First-principles data

aluminum monotelluride (space group P63/mmc) by r²SCAN+rVV10 → calculated E_g^dir (with SOC) 2.17 eV
PbGaO(BO3) (space group Pnma) by r²SCAN → calculated E_g^dir (with SOC) 3.57 eV
gallium(III) telluride (space group Imm2) by r²SCAN+rVV10 → calculated E_g^dir (with SOC) 0.70 eV
Ag2ZnGeTe4 (space group I-4) by r²SCAN+rVV10 → calculated E_g^dir (with SOC) 0.25 eV
Ba2AuAs (space group Fm-3m) by r²SCAN+rVV10 → calculated E_g^dir (with SOC) 1.01 eV
MgCd2Te3 (space group Cc) by r²SCAN+rVV10 → calculated E_g^dir (with SOC) 1.53 eV
Cu3TaTe3S (space group R3m) by r²SCAN+rVV10 → calculated E_g^dir (with SOC) 1.76 eV
barium metatantalate (space group Pmma) by r²SCAN → calculated E_g^dir (with SOC) 3.60 eV [observed: BaTa2O6 (tetragonal, P4/mbm): band gap 3.8 eV]